Simulation summary

When amorphous As29Ge16Si13Te42 is calculated with r2SCAN+rVV10 (remark: a learned potential made the glass), the density d is 4.83 g/cm^3.
When melt-quenched amorphous Al0.52Mg0.24Zr0.24O1.5 is calculated with r2SCAN+rVV10 (remark: a learned potential made the glass), the volumetric mass density is 3.858 g/cm^3, the Young's modulus (Y) is 149.682 GPa, the mean cation coordination number is 5.130, the mean nearest-neighbour bond distance is 1.957 Å and the formation energy is -3.279 eV atom⁻¹.
We ran r2SCAN meta-GGA on a-Co0.74B0.26 (remark: a learned potential made the glass) and found that its volumetric mass density is 8.209 g/cm^3, its average coordination number is 12.065, its mean nearest-neighbour bond distance is 2.367 Å and its formation energy is 0.006 eV atom⁻¹.
We ran r2SCAN meta-GGA on a-Mo0.6Ni0.21P0.19 (remark: a learned potential made the glass) and found that its volumetric mass density is 8.976 g/cm^3, its average coordination number is 12.113, its mean nearest-neighbour bond distance is 2.718 Å and its formation energy is -0.104 eV atom⁻¹.
We ran a learned potential on melt-quenched amorphous Si0.77Y0.14Ta0.09Ox and found that its volumetric mass density is 3.045 g/cm^3, its atom density is 66.575 atoms/nm³ and its mean cation coordination number is 4.396.
When melt-quenched amorphous Ti0.71Nb0.19Zn0.1O1.99 is calculated with r2SCAN+rVV10 (remark: a learned potential made the glass), the volumetric mass density is 4.232 g/cm^3, the Young's modulus (Y) is 117.244 GPa, the mean cation coordination number is 5.590, the mean nearest-neighbour bond distance is 1.952 Å and the formation energy is -3.086 eV atom⁻¹.
When melt-quenched amorphous La0.57Ta0.37Ba0.06O1.84 is calculated with r2SCAN+rVV10 (remark: a learned potential made the glass), the volumetric mass density is 7.044 g/cm^3, the Young's modulus (Y) is 81.662 GPa, the mean cation coordination number is 6.714, the mean nearest-neighbour bond distance is 2.354 Å and the formation energy is -3.508 eV atom⁻¹.
We ran r2SCAN+rVV10 on amorphous Si70La21B9 oxynitride with 41% N (remark: a learned potential made the glass) and found that its volumetric mass density is 3.682 g/cm^3, its Young's modulus (Y) is 107.711 GPa, its mean cation coordination number is 4.515, its mean nearest-neighbour bond distance is 1.952 Å and its formation energy is -2.287 eV atom⁻¹.
We ran r2SCAN meta-GGA on amorphous cobalt-boron (90 at.% Co and 10 at.% B) (remark: a learned potential made the glass) and found that its volumetric mass density is 8.666 g/cm^3, its average coordination number is 12.38, its mean nearest-neighbour bond distance is 2.453 Å and its formation energy is 0.081 eV atom⁻¹.
When amorphous Ge34As26Te40 is calculated with r2SCAN+rVV10 (remark: a learned potential made the glass), the density d is 5.26 g/cm^3.
When melt-quenched amorphous antimony-tellurium (40 at.% Sb and 60 at.% Te) is calculated with r2SCAN+rVV10 (remark: a learned potential made the glass), the density d is 5.85 g/cm^3.
We ran r2SCAN meta-GGA on a-Fe0.66Co0.2Y0.14 (remark: a learned potential made the glass) and found that its density d is 7.05 g/cm^3.